PtU2S4 in Fdd2
functional: r2SCAN meta-GGA
nearest neighbours (Pt–S): 2.34 Å
nearest neighbours (U–S): 2.75 Å

Ti9Ni2Ru18B8 in P4/mbm
functional: r2SCAN meta-GGA
nearest neighbours (Ru–B): 2.15 Å
nearest neighbours (Ni–Ni): 2.41 Å
nearest neighbours (Ti–Ru): 2.54 Å
nearest neighbours (Ti–B): 2.63 Å

Sr3SnS4 in I4/mmm
functional: r2SCAN+rVV10
nearest neighbours (Sn–S): 2.97 Å
nearest neighbours (Sr–S): 2.98 Å

C15H13NO5S in P-1
functional: r2SCAN+rVV10
nearest neighbours (C–H): 1.08 Å
nearest neighbours (C–O): 1.23 Å
nearest neighbours (O–N): 1.23 Å
nearest neighbours (C–C): 1.37 Å
nearest neighbours (O–S): 1.49 Å

TaPt3 in P2_1/m
functional: r2SCAN meta-GGA
nearest neighbours (Ta–Pt): 2.73 Å
nearest neighbours (Pt–Pt): 2.76 Å

CaNi6P4 in P-6m2
functional: r2SCAN meta-GGA
nearest neighbours (Ni–P): 2.24 Å
nearest neighbours (Ca–P): 2.79 Å

C17H15BrO3S in P-1
functional: r2SCAN+rVV10
nearest neighbours (C–H): 1.08 Å
nearest neighbours (C–O): 1.36 Å
nearest neighbours (C–C): 1.37 Å
nearest neighbours (O–S): 1.44 Å
nearest neighbours (C–Br): 1.91 Å

Y2CuGa5 in I4mm
functional: r2SCAN meta-GGA
nearest neighbours (Cu–Ga): 2.49 Å
nearest neighbours (Y–Ga): 2.98 Å